When Hf$_2$MnNi$_2$ in Immm is calculated with LDA, the DOS within ~0.2 eV of E$_F$ is 1.136 states/eV per atom, the spin polarization near E$_F$ is -16.28 % and the maximum atom-resolved spin moment is 2.674 Bohr magnetons. We ran LDA on Fe$_2$Co$_2$In in R-3m and found that its DOS within ~0.2 eV of E$_F$ is 0.650 states/eV per atom, its spin polarization near E$_F$ is -33.96 %, its arithmetic mean of the Voigt and Reuss shear moduli is 69.95 GPa, its VRH Young's modulus is 188.1 GPa, its single-crystal elastic constant C11 is 348.5 GPa and its single-crystal elastic constant C12 is 147.8 GPa. When CaMnAsH in P4/nmm (under an applied pressure of 15 GPa) is calculated with HSE06, the DOS within ~0.2 eV of E$_F$ is 0.182 states/eV per atom, the spin polarization near E$_F$ is -30.75 % and the maximum atom-resolved spin moment is 2.649 Bohr magnetons. We ran r2SCAN on Y$_3$PdMg$_2$ in P4/mmm and found that its DOS within ~0.2 eV of E$_F$ is 0.828 states/eV per atom. When Ta4Pt5Pd in P4/mmm is calculated with PBEsol+SOC, the DOS within ~0.2 eV of E$_F$ is 0.640 states/eV per atom. When TiAuTl$_2$ in P4/mmm is calculated with SCAN+rVV10, the DOS within ~0.2 eV of E$_F$ is 0.522 states/eV per atom and the average electron speed at the Fermi level is 4.505 10⁵ m/s. When Ag3Cu3Sn2 in R3m is calculated with LDA, the DOS within ~0.2 eV of E$_F$ is 0.227 states/eV per atom. We ran PBEsol on Mn$_3$Cr$_5$ in Im-3m and found that its DOS within ~0.2 eV of E$_F$ is 1.479 states/eV per atom. We ran r2SCAN on HfPd5 in Cmmm and found that its DOS within ~0.2 eV of E$_F$ is 0.351 states/eV per atom. We ran r2SCAN on Ta$_7$Ni in Im-3m (+0.75% isotropic strain within the (110) plane) and found that its DOS within ~0.2 eV of E$_F$ is 1.004 states/eV per atom, its strain energy is 1.227 meV atom⁻¹ and its average in-plane stress (σ$_{xx}$ + σ$_{yy}$)/2 (tensile > 0) is 1.579 GPa. We ran PBEsol on Co4PtCu4 in I4/mmm and found that its DOS within ~0.2 eV of E$_F$ is 1.050 states/eV per atom, its spin polarization near E$_F$ is -68.12 % and its maximum atom-resolved spin moment is 1.599 Bohr magnetons. When TaNbVN3 in P3m1 is calculated with rev-vdW-DF2, the DOS within ~0.2 eV of E$_F$ is 0.134 states/eV per atom. We ran MS-B86bl on Mn$_3$Si in Pm-3n and found that its DOS within ~0.2 eV of E$_F$ is 1.241 states/eV per atom, its spin polarization near E$_F$ is 42.04 % and its maximum atom-resolved spin moment is 0.713 Bohr magnetons. When Mn3Si (DO3, Fm-3m) is measured, the ordered moment is 1.7 μB (for Mn, B site, neutron diffraction). When Zr$_2$Si in I4/mcm is calculated with HSE06, the DOS within ~0.2 eV of E$_F$ is 0.386 states/eV per atom. When CoCu$_2$Al$_4$ in C2/m ((001) in-plane biaxial strain of +3%, no out-of-plane cell relaxation) is calculated with HISS, the DOS within ~0.2 eV of E$_F$ is 0.305 states/eV per atom, the strain energy is 18.55 meV atom⁻¹ and the average in-plane stress (σ$_{xx}$ + σ$_{yy}$)/2 (tensile > 0) is 6.827 GPa. When Ba$_4$Pd in Fdd2 (using the Ba$_4$Ni cell parameters) is calculated with PBEsol, the DOS within ~0.2 eV of E$_F$ is 0.878 states/eV per atom.